Relaxed structures from a DFT study of Zn substituting for Ni at the (011) twin boundary in MnP-type NiSi

They can include metastable forms and reference structures, such as a clean host or a free molecule. Learned potentials proposed many of the starting structures, and made any amorphous part.

A bicrystal and its third vector (Ni79Si80Zn), relaxed in r2SCAN:
160
Lattice="5.111 6.4961 0.0025 -5.111 6.4961 -0.0025 0.0138 0 28.8229" pbc="T T T"
Ni 1.278 2.067 0
Ni -1.278 2.715 -0.001
Ni -1.278 5.316 -0.001
Ni -3.833 5.962 -0.002
Ni 1.278 5.962 0
Ni 1.278 8.564 0
Si -0.4 0.744 0.948
Si -0.4 7.241 0.948
Si 0.402 3.993 0.951
Si 0.4 10.489 0.95
Si -2.847 5.522 1.958
Si 2.264 5.523 1.961
Si -2.267 8.771 1.956
Si 2.846 8.769 1.96
Ni -1.219 4.193 2.681
Ni -3.893 7.444 2.684
Ni 1.218 7.445 2.688
Ni -1.219 10.69 2.683
Ni 1.315 3.646 3.072
Ni -1.317 6.893 3.067
Ni 3.796 6.892 3.069
Ni 1.315 10.142 3.07
Si -0.348 2.326 3.841
Si 0.344 5.576 3.84
Si -0.349 8.823 3.84
Si 0.347 12.071 3.841
Si -2.188 3.978 4.785
Si 2.924 3.978 4.79
Si -2.922 7.228 4.787
Si 2.19 7.226 4.789
Ni 1.241 2.679 5.588
Ni -1.242 5.929 5.583
Ni 3.872 5.928 5.584
Ni 1.24 9.175 5.583
Ni -1.316 2.095 5.926
Ni -3.794 5.343 5.922
Ni 1.315 5.342 5.921
Ni -1.316 8.592 5.926
Si 0.364 0.795 6.707
Si -0.368 4.045 6.701
Si 0.362 7.29 6.704
Si -0.363 10.54 6.701
Si -2.195 5.692 7.666
Si 2.917 5.686 7.663
Si -2.911 8.935 7.665
Si 2.197 8.935 7.662
Ni 1.236 4.385 8.427
Ni -1.236 7.637 8.449
Ni 3.871 7.635 8.439
Ni 1.24 10.88 8.435
Ni -1.32 3.808 8.787
Ni -3.793 7.055 8.794
Ni 1.317 7.051 8.787
Ni -1.311 10.303 8.788
Si 0.362 2.509 9.579
Si -0.356 5.749 9.573
Si 0.379 9.002 9.583
Si -0.353 12.249 9.574
Si 2.181 4.147 10.518
Si -2.925 4.169 10.53
Si -2.21 7.399 10.538
Si 2.884 7.41 10.521
Ni -1.25 2.856 11.296
Ni 1.24 6.082 11.334
Ni -1.235 9.338 11.27
Ni -3.873 6.1 11.356
Ni 3.76 5.501 11.64
Ni 1.322 2.29 11.694
Ni -1.328 5.52 11.658
Ni 1.333 8.793 11.705
Si -0.396 0.958 12.319
Si 0.299 4.212 12.439
Si -0.301 7.451 12.429
Si 0.272 10.703 12.449
Si -2.899 5.662 13.423
Si 2.976 8.998 13.443
Si -2.073 9.085 13.369
Si 2.183 5.778 13.453
Ni 1.29 3.767 14.412
Ni -1.24 4.442 14.392
Ni -1.303 7.09 14.409
Ni 3.884 7.09 14.412
Zn -3.82 7.718 14.41
Ni 1.29 7.673 14.41
Ni 1.291 10.249 14.412
Ni -1.29 10.938 14.427
Si -0.457 2.589 15.449
Si 0.399 5.778 15.37
Si -0.395 8.998 15.378
Si 0.369 12.159 15.398
Si -2.802 4.208 16.372
Si 2.283 4.213 16.384
Si 2.882 7.451 16.391
Si -2.133 7.455 16.5
Ni 1.259 2.291 17.129
Ni 1.248 8.795 17.117
Ni -1.179 5.502 17.181
Ni 3.909 5.52 17.164
Ni -1.295 2.842 17.549
Ni -3.768 6.1 17.463
Ni 1.342 6.083 17.489
Ni -1.28 9.353 17.522
Si -0.32 0.904 18.28
Si 0.401 4.148 18.305
Si -0.302 7.411 18.3
Si 0.396 10.666 18.291
Si -2.176 5.753 19.245
Si 2.938 5.75 19.248
Si -2.891 9.005 19.242
Si 2.203 9.003 19.24
Ni -1.218 3.807 20.031
Ni -3.847 7.055 20.024
Ni 1.265 7.052 20.036
Ni -1.209 10.305 20.032
Ni 1.345 4.385 20.396
Ni -1.29 7.635 20.382
Ni 3.818 7.637 20.372
Ni 1.342 10.881 20.388
Si 0.382 2.44 21.156
Si -0.335 5.686 21.158
Si 0.385 8.936 21.162
Si -0.334 12.189 21.152
Si -2.165 4.044 22.117
Si 2.95 4.045 22.12
Si -2.893 7.291 22.114
Si 2.22 7.29 22.12
Ni -1.212 2.096 22.892
Ni -3.846 5.344 22.897
Ni 1.267 5.342 22.903
Ni -1.213 8.592 22.893
Ni 1.341 2.68 23.236
Ni -1.289 5.928 23.237
Ni 3.825 5.929 23.238
Ni 1.342 9.175 23.24
Si 0.394 0.732 24.034
Si -0.341 3.978 24.031
Si 0.393 7.227 24.035
Si -0.341 10.475 24.034
Si -2.875 5.575 24.98
Si 2.238 5.575 24.984
Si -2.18 8.822 24.978
Si 2.932 8.823 24.982
Ni 1.268 3.646 25.752
Ni -1.213 6.893 25.752
Ni 3.9 6.894 25.755
Ni 1.268 10.142 25.754
Ni -1.308 4.194 26.136
Ni -3.746 7.444 26.134
Ni 1.365 7.445 26.136
Ni -1.309 10.689 26.137
Si -0.262 2.275 26.863
Si 0.319 5.523 26.863
Si -0.263 8.769 26.861
Si 0.319 12.018 26.863
Si -2.928 3.993 27.871
Si 2.182 3.993 27.873
Si -2.128 7.24 27.871
Si 2.983 7.241 27.873
Ni 3.847 5.316 28.821
Ni -1.264 9.212 28.819

A bicrystal and its third vector (Ni39Si40Zn), relaxed in r2SCAN:
80
Lattice="5.111 0 0.0048 0 6.4961 0.0005 0.027 0.002 28.921" pbc="T T T"
Ni 1.279 2.075 0.003
Ni 3.834 2.721 0.001
Ni 1.278 5.967 0.001
Si 4.712 0.751 0.952
Si 0.401 4 0.953
Si 2.848 2.281 1.962
Si 2.262 5.53 1.963
Ni 1.219 0.957 2.693
Ni 3.892 4.202 2.689
Ni 3.796 0.403 3.072
Ni 1.316 3.653 3.074
Si 4.762 2.334 3.845
Si 0.347 5.582 3.843
Si 2.191 0.735 4.794
Si 2.925 3.983 4.793
Ni 1.241 2.684 5.587
Ni 3.872 5.933 5.589
Ni 3.797 2.1 5.932
Ni 1.318 5.346 5.924
Si 0.365 0.798 6.711
Si 4.745 4.048 6.71
Si 2.204 2.449 7.665
Si 2.918 5.698 7.67
Ni 1.24 4.391 8.43
Ni 3.875 1.147 8.453
Ni 1.321 0.567 8.801
Ni 3.796 3.818 8.802
Si 0.376 2.518 9.584
Si 4.769 5.758 9.575
Si 2.887 0.908 10.538
Si 2.164 4.161 10.533
Ni 3.869 2.855 11.283
Ni 1.241 6.097 11.396
Ni 3.774 5.488 11.623
Ni 1.321 2.296 11.71
Si 4.709 0.95 12.352
Si 0.286 4.21 12.482
Si 3.057 2.598 13.405
Si 2.243 5.696 13.458
Ni 3.862 0.658 14.462
Zn 1.304 1.23 14.458
Ni 1.305 3.756 14.461
Ni 3.861 4.457 14.459
Si 4.665 2.599 15.519
Si 0.366 5.696 15.468
Si 2.328 4.211 16.44
Si 3.013 0.951 16.571
Ni 1.291 2.298 17.213
Ni 3.949 5.489 17.303
Ni 1.371 6.098 17.527
Ni 3.854 2.856 17.641
Si 4.836 0.91 18.385
Si 0.448 4.162 18.392
Si 2.235 2.52 19.34
Si 2.952 5.759 19.349
Ni 1.29 0.569 20.123
Ni 3.927 3.819 20.123
Ni 3.847 1.149 20.47
Ni 1.371 4.393 20.495
Si 0.408 2.45 21.258
Si 4.804 5.7 21.253
Si 2.246 0.8 22.213
Si 2.977 4.05 22.213
Ni 3.926 2.102 22.991
Ni 1.294 5.348 22.999
Ni 1.37 2.686 23.336
Ni 3.85 5.935 23.334
Si 0.42 0.737 24.129
Si 4.798 3.985 24.131
Si 2.96 2.336 25.078
Si 2.264 5.585 25.08
Ni 1.296 3.655 25.85
Ni 3.926 0.405 25.852
Ni 1.392 0.96 26.229
Ni 3.83 4.204 26.234
Si 4.876 2.284 26.962
Si 0.349 5.533 26.961
Si 3.009 0.755 27.971
Si 2.21 4.004 27.971
Ni 3.861 5.326 28.922
